First-principles data

reaction WH(Cp)* → WH* + (Cp)* on W(110); rev-vdW-DF2 (remark: this method puts whole depositions too far uphill); Δ$_{r}$E for separately adsorbed species 0.42 eV
the reaction Mo(PF2)(PF3)2* → Mo(PF3)2* + PF2* on Mo(110); rev-vdW-DF2 (remark: this method puts whole depositions too far uphill); Δ$_{r}$E for separately adsorbed species -1.08 eV
bare Co(0001), reaction Hf(NMe2)4 → Hf(NMe2)3* + NMe2* (Hf(NMe2)4 = tetrakis(dimethylamido)hafnium) at a full inhibitor layer of 3-hexyne (bound by hexyne → C6H9* + ½ H2; 3.4 per nm²), less one molecule per cell,, 1.47 nm² cell; rev-vdW-DF2//r²SCAN+rVV10 (remark: not checked against measurements); ΔE, separated reactants → adsorbed products 0.77 eV
Re(0001) whose terrace holds 1.0 F atoms per nm², etch step *Re + *F → ReF(g) (the Re is an adatom, and takes F from the terrace), cell area 1.05 nm²; r²SCAN+rVV10 (remark: not checked against measurements); reaction energy excluding product desorption -0.98 eV
amorphous SiO$_{2}$ surface with an OH density of 4.1 nm⁻², reaction O-H* + Ru(acac)2(CO)2 → O-Ru(acac)(CO)2* + Hacac (Ru(acac)2(CO)2 = bis(acetylacetonato)dicarbonylruthenium) at a full inhibitor layer of acetic acid (bound by AcOH + OH* → C2H3O2* + H2O; 3.4 per nm²), supercell area of 1.45 nm²; ωB97M-V//r²SCAN+rVV10 (remark: not checked against measurements; one patch of a glass that a learned potential made; other bonds change too; the slab has a lower form); ΔE, separated reactants → adsorbed products 0.47 eV; reaction energy including product desorption, relative to the separated reactants 0.51 eV
reaction Cu(dmap)2* + H* → Cu(dmap)* + Hdmap* on Cu(111), Hdmap: 1-dimethylamino-2-propanol, dmap: 1-dimethylamino-2-propoxide; r²SCAN+rVV10//rev-vdW-DF2 (remark: this method puts whole depositions too far uphill); Δ$_{r}$E for separately adsorbed species -0.10 eV
amorphous Si$_{3}$N$_{4}$ film surface with NH$_{2}$ and NH site densities of 4.3 and 4.3 nm⁻², respectively, reaction [C6H5S]* + Mo(CO)6 → [C6H5S]Mo(CO)5* + CO at a full inhibitor layer of benzenethiol (bound by PhSH + NH2* → C6H5S* + NH3; 3.4 per nm²), supercell area of 1.16 nm²; ωB97M-V//r²SCAN+rVV10 (remark: not checked against measurements; its edge-sharing tetrahedra may be unusually reactive; one patch of a glass that a learned potential made; the slab has a lower form); ΔE, separated reactants → adsorbed products 1.35 eV
amorphous HfO2 with 6.7 OH per nm², reaction O-H* + Hf(MeCp)2Me2 → O-Hf(MeCp)2Me* + CH4 (Hf(MeCp)2Me2 = dimethylbis(methylcyclopentadienyl)hafnium), 1.19 nm² cell; rev-vdW-DF2//r²SCAN+rVV10 (remark: not checked against measurements; one patch of a glass that a learned potential made); ΔE, separated reactants → adsorbed products -2.51 eV; reaction energy including product desorption, relative to the separated reactants -2.28 eV; ΔE$_{r}$ for non-interacting reactants going to non-interacting products, with the surface annealed -2.41 eV; ΔE$_{des}$ (gaseous product) 0.23 eV
the reaction SiF3N(CH3)2* → N(CH3)2* + SiF3* on Si-terminated NiSi2(111); optB88-vdW//rev-vdW-DF2 (remark: not checked against measurements); Δ$_{r}$E for separately adsorbed species -0.45 eV
the reaction Ru(hfac)2(CO)2* → Ru(CF3C(O)CC(CF3)O)(hfac)(CO)2* + H* on Ru(0001), hfac: hexafluoroacetylacetonate; RPBE//rev-vdW-DF2 (remark: this method puts whole depositions too far uphill); Δ$_{r}$E for separately adsorbed species -0.66 eV
decomposition of adsorbed SiH$_{4}$ to adsorbed SiH$_{3}$ and adsorbed H on silicon-terminated C54 TiSi$_{2}$(111) with 8.8 preadsorbed bromine atoms per square nanometer, A = 1.36 nm²; rev-vdW-DF2 (remark: not checked against measurements; the surface itself rearranges; the layer rearranges into a lower form than its reference; an adsorbed state may be short-lived; the layer has a lower arrangement that the search missed; the search may have missed a lower arrangement of the layer; may include a further rebuilding of the surface; the layer is metastable); Δ$_{r}$E for separately adsorbed species 0.17 eV
the reaction CH2CHCCH* → CH2CHCC* + H* on Al/Rh-terminated RhAl(110); RPBE//rev-vdW-DF2 (remark: not checked against measurements); Δ$_{r}$E for separately adsorbed species 0.26 eV
reaction SiCH₃* + H* → CH₄* + Si* on Ni/Si-terminated NiSi(111); rev-vdW-DF2 (remark: not checked against measurements); Δ$_{r}$E for separately adsorbed species 0.64 eV
otherwise H-covered Si(001)-2×1, reaction Br* + H* → HBr(g) (recombinative desorption) at neighbouring atoms of two dimers in one row (Si-Br and Ge-H), 2.36 nm² cell; r²SCAN+rVV10 (remark: not checked against measurements); E$_{rxn}$ to fully separated products 2.94 eV
the reaction PF3* → PF2* + F* on Al/Ir-terminated IrAl(110); RPBE//rev-vdW-DF2 (remark: not checked against measurements); Δ$_{r}$E for separately adsorbed species -0.12 eV
Si(111) covered by 1 ML H (one per top Si atom), etch step (*Si)SiBr3 → *SiBr + SiBr2(g) (SiBr2 leaving), cell area 1.15 nm²; r²SCAN+rVV10 (remark: this method missed its lab check on desorption); ΔE to the separated products 1.80 eV; energy to desorb the gaseous product 0.34 eV